compound	method	remark	result
Se-doped a-Ti0.33Si0.67/Si contact (sample 1, dopant on Si site 2 in plane 2, with 4 Si neighbors)	a tunnelling model on r2SCAN (VASP, relaxed)	-	log₁₀(ρ_c in Ω·cm²) -9.18
N-doped W Σ17(410) grain boundary (interstitial site 1)	PET-MAD (a learned potential)	-	segregation energy per point defect -3.37 eV; volume expansion per unit boundary area 0.372 Å
Σ = 19 (116) grain boundary in Mo with C inserted into cavity 1	LDA (CP2K, on a learned potential's structure)	-	RA 0.8739 fΩ m²
P_Ge at the a-Ti0.50(Si,Ge)0.50/Si0.5Ge0.5 contact (plane 2, site 1, 2 Ge + 2 Si neighbours, sample 2)	HSE06 + SOC	-	dopant segregation energy referenced to the bulk -0.637 eV; n-SBH change -0.0891 eV
(10-14) grain boundary in Ru with interstitial S at site 1	LDA (SIESTA, on a learned potential's structure, single-ζ)	-	RA 0.5536 fΩ m²
a (10-11) grain boundary in Ru with C in hole 3 and C for its roomy atom	PET-MAD (a learned potential)	-	segregation energy per point defect -0.323 eV; grain-boundary energy γ_GB -0.387 J m-2; volume expansion per unit boundary area 1.19 Å
Ir Σ9(114) grain boundary with vacancies at both the loose site and the tight site	PET-MAD (a learned potential)	-	segregation energy per point defect -0.166 eV; grain-boundary energy γ_GB 2.96 J m-2; volume expansion per unit boundary area 0.870 Å
O* on the Ag(111)-supported Mg monolayer with +5% applied strain	PET-MAD (a learned potential)	-	O adsorption energy at 1/4 ML coverage -5.27 eV; oxygen adsorption energy for the coverage step from 1/4 to 1/2 ML -5.46 eV; differential O adsorption energy from 1/2 to 1 ML -5.18 eV; frequency of the oxygen vibration normal to the surface at 1/4 ML coverage 279 cm-1
2-fold supercell of a Σ3(112) tungsten boundary whose tight-site atom is replaced by Si	r2SCAN	-	segregation energy per point defect -0.387 eV; grain-boundary energy γ_GB 0.587 J m-2; volume expansion per unit boundary area 0.625 Å; RA 1.487 fΩ m²
N hopping along C(for Si¹⁺)-Al(for Si³⁺)-O at a Si(111)/SiO2 interface, model A (entry 29: Si-Si 2.34 Å, Si-O-Si 136°) at -1.2% strain	PET-MAD (a learned potential)	-	formation energy with the atom's chemical potential taken in crystalline Si -2.42 eV; total-energy change for the migration step 6.11 eV
Si migration along O-Si⁴⁺-O at the Si(001)/SiO2 interface under +0.7% strain (model A, around site 30, Si-O-Si angles 161° and 154°)	PET-MAD (a learned potential)	-	total-energy change for the migration step -0.213 eV; E_mig 0.558 eV
O* on +7.5%-strained Tc_ML/W/Tc(0001)	the mean of r2SCAN and BEEF-vdW	may be unconverged	work function at 1/4 ML relative to the clean surface 0.18 eV